r2SCAN predicts that Pd₅VSe (space group No. 123) has a bulk modulus of 147 GPa.